## ScAgCuIn [F-43m, cubic], +2% biaxial strain in the (001) plane, other dimensions held
r2SCAN meta-GGA results
DOS within ~0.2 eV of E_F: 0.373 states/eV per atom
mean Fermi speed: 6.192 10⁵ m/s
elastic strain energy: 9.061 meV/atom
mean in-plane normal stress in the tension-positive convention: 3.838 GPa

## Sn3Si4C3 [R3m, rhombohedral], +2% biaxial strain in the (0001) plane
mBEEF results
remark: doubtful
DOS within ~0.2 eV of E_F: 0.082 states/eV per atom